compound & symmetry & functional & remark & calculated VBM–CBM gap [eV] \\
\hline
Pt2AlSi & P21/m & DFT (r2SCAN) & - & 0.00 \\
orthorhombic Na5InCl8 & Cmmm & r2SCAN+rVV10 & - & 4.34 \\
tetragonal Mg8Pd & I4/mmm & DFT (r2SCAN) & - & 0.00 \\
Cs4Ni3O6 & P-1 & hybrid DFT (HSE06) & - & 2.03 \\
orthorhombic Gd3InO6 & Cmc21 & hybrid DFT (HSE06) & - & 4.01 \\
orthorhombic BaTmAgSe3 & Cmcm & hybrid DFT (HSE06) & 4f levels left out & 2.04 \\
monoclinic Tl2PbTcBr8 & P2/m & hybrid DFT (HSE06) & - & 1.75 \\
Ni2In-type CaH2 & P63/mmc & DFT (r2SCAN) & - & 1.11 \\